Simulation summary

crystal	symmetry	system	theory	remark	result
CuPt-ordered In2AsP	R3m	self-trapped hole	r²SCAN+rVV10	no self-trapped carrier was found	E_trap 0.00 eV
double perovskite Ca3TeO6(1 0 -1) slab	-	O termination above O, O and Ca	r2SCAN meta-GGA	-	outward shift δz of outer O atoms with respect to mid-slab -0.28 Å
Sr3O(CO4)	I4/mcm	substitutional F impurity at the O site, site 4c at 0 0 0	DD-RSH-CAM	further charges may be stable	(+1/0) level relative to the valence band maximum 7.28 eV; (+1/0) level's depth below the conduction band minimum 1.09 eV
Mg2Ga2SeS4	P-3m1	Ga vacancy, in the growth that favours it most	r²SCAN+rVV10 with HSE06 band edges	further charges may be stable	formation energy (charge +1, Fermi level at VBM) 2.30 eV; formation energy (charge -1, Fermi level at VBM) 2.29 eV; formation energy (charge -2, Fermi level at VBM) 2.69 eV; formation energy (charge -3, Fermi level at VBM) 3.61 eV
K3AlP2	P-1	P vacancy, site 2i at 0.41 0.41 0.96	r²SCAN+rVV10 with HSE06 band edges	further charges may be stable	zero-phonon line (ZPL) for hole capture at q = +1 0.71 eV; lattice relaxation energy for hole capture by the +1 charge state 0.55 eV; average phonon energy ⟨ħω⟩ for hole trapping at a defect of charge +1 28 meV; Huang–Rhys factor S (lower bound, hole capture, q = +1) 19.8; classical hole capture barrier from the configuration coordinate diagram (initial charge +1) 0.01 eV
tetragonal CdP2	-	P vacancy, site 8b at 0.02 0.02 0.63	r²SCAN with HSE06 band edges	further charges may be stable	unpaired-spin count for q = +1 0.00; unpaired-spin count for q = 0 1; unpaired-spin count for q = -1 0.00
LN-type ZnTiO3	-	Ti vacancy	r²SCAN with HSE06 band edges	-	(+1/−4) level relative to the valence band maximum 1.57 eV; (+1/−4) level's depth below the conduction band minimum 3.00 eV
Cu2O	Pn-3m	substitutional F impurity at the O site	HSE06 hybrid DFT	-	ZPL (e⁻ capture at q = 0) 1.27 eV; lattice reorganization energy λ (e⁻ capture, initial q = 0) 0.13 eV; mean phonon energy of the q → q − 1 electron-capture transition with q = 0 34 meV; lower bound to the Huang-Rhys S factor for electron capture at a centre in charge state 0 3.7; classical electron capture barrier ΔE_b (initial charge 0) 2.62 eV; luminescence band maximum for radiative capture of an electron by the defect with charge 0 1.15 eV
ZrSe2S(0 0 1) slab	P21/m	2 Se termination above Zr	r²SCAN+rVV10	-	outward shift δz of outer Se atoms with respect to mid-slab 0.01 Å
SrS3	P-421m	substitutional Se impurity at the S site, site 2c at 0 0.5 0.19, in the growth that favours it most	r²SCAN with HSE06 band edges	further charges may be stable	ΔH_f (E_F = E_VBM + E_g/2) 0.11 eV
MnTa2F12	P-1	-	r²SCAN+U+rVV10	-	E_exf per unit area 17.3 meV/Å^2; energy of exfoliation 28 meV per atom; single-layer ionisation potential 8.24 eV
NaEuAsS4(1 2 0) slab	Ama2	a half-occupied layer of S termination above a half-occupied layer of EuS2, a half-occupied layer of S and As	r2SCAN meta-GGA	-	site-projected magnetic moment of the outermost Eu atoms 6.60 μB